Calculated properties

We ran PBE0-D3(BJ) on the gas-phase reaction AsF → As + F and found that its length of the As-F bond to the dissociating ligand before dissociation is 1.740 Å, its Σ(Wiberg-Mayer bond orders) to the leaving ligand is 0.84, its relaxed force constant of the bond that breaks is 423 N/m, its Q_Bader(L), L = leaving ligand, reactant geometry is -0.68 e and its electronic dissociation energy with fragments kept at their geometries in the reactant is 406 kJ mol⁻¹.